First-principles data

GGA-PBEsol predicts that oxygen vacancies in wurtzite beryllium oxide [P6₃mc] (charge state q = 0) (remark: a lower structure may have been missed; this charge state may not be the stable one) has a d(vac–Be) for the 4 Be atoms closest to the vacancy of 1.60 Å.